First-principles data

an extra aluminum atom in CH₂-bridged organosilicate glass (SiCOH) with a CH₂ bridge fraction of 0.25 (+2 charge state, Fermi level at the middle of the gap, averaged over supercells using the most stable site in each) was studied in HSE06 on r²SCAN geometries (remark: not checked against measurements; the glass is a bond-switching model), where its solution energy (atomic Al reference) equals 0.50 eV.

(cyclopentadienyl)tris(dimethylamido)hafnium adsorbed on a full inhibitor layer of benzotriazole (bound by benzotriazole + NH2* → C6H4N3* + NH3; 3.4 per nm²), less one molecule per cell, on non-crystalline Si₃N₄ with 4.3 surface NH₂ and 4.3 surface NH per square nanometer (A = 1.16 nm² per cell) was studied in transition-state theory on optB88-vdW//r²SCAN+rVV10 (remark: not checked against measurements; one patch of a glass that a learned potential made; the slab has a lower form; with estimated vibrations), where its Arrhenius activation energy of molecular desorption at 250 °C equals 1.13 eV, its base-10 logarithm of the rate constant for desorption of the intact molecule in s⁻¹ at 150 °C equals 5.6, its base-10 logarithm of the rate constant for desorption of the intact molecule in s⁻¹ at 250 °C equals 8.2 and its base-10 logarithm of the rate constant for desorption of the intact molecule in s⁻¹ at 350 °C equals 10.0.